[HSE06] Ca2PdAl3 in P63/mmc, (10-10) surface, 4.8 Å film: workfunction = 3.20 eV
[HSE06] trigonal La2Sr in #164, (10-10) surface plane, 9.8 Å thick: workfunction = 2.79 eV
[PBEsol] tetragonal Al4Ni3Pt in #139, (100) surface plane, 6.2 Å thick: workfunction = 4.83 eV
[r²SCAN+SOC] orthorhombic Ga4Y in #74, (100) surface plane, 8.8 Å thick: workfunction = 4.01 eV
[GAM] Ba2GePd, slab model of the (11-20) surface, around 9 Å in thickness, indices relative to the ordered structure's axes, outermost Pd exchanged for Au: workfunction = 2.84 eV
[HSE06] CaMg5La2 in I4/mmm, (100) surface, 9.9 Å film (remark: doubtful: the cells may differ in a second way, such as a distortion that only some of them made, so their differences needn't come from the stated change): workfunction = 3.05 eV
[r²SCAN] NbS2Te2W, Cl(S) (next to 2 Nb and 1 W) in a sheet, site fraction 1/12 (remark: doubtful: the cells may differ in a second way, such as a distortion that only some of them made, so their differences needn't come from the stated change): workfunction = 4.99 eV
[PBEsol] monoclinic Fe3Si4 in #12, (001) surface plane, 8.9 Å thick: workfunction = 4.31 eV
[HSE06] LaNiSi2, slab model of the (11-20) surface, around 8 Å in thickness, indices relative to the ordered structure's axes, outermost La exchanged for Y: workfunction = 4.22 eV
[optB88-vdW] rhombohedral AgMgSc4Zn2 in #166, (11-20) surface plane, 11.9 Å thick: workfunction = 4.01 eV
[rMS-RPBEl] CoGa2Ti, slab model of the (001) surface, around 9 Å in thickness, indices relative to the ordered structure's axes, outermost Ga exchanged for Si: workfunction = 4.50 eV
[WC] tetragonal B2Co2La in #139, (100) surface plane, 7.1 Å thick: workfunction = 3.96 eV
[r²SCAN] cubic AgCuInSc in #216, (110) surface plane, 13.8 Å thick: workfunction = 4.14 eV
[HSE06] tetragonal Ag3RuSc4 in #123, (110) surface plane, 6.9 Å thick: workfunction = 3.62 eV
[r²SCAN+D3(BJ)] orthorhombic Ga2Ir3La3 in #63, (010) surface plane, 11.8 Å thick: workfunction = 2.90 eV
[PBEsol] orthorhombic Nb3Pd in #65, (010) surface plane, 8.7 Å thick: workfunction = 4.46 eV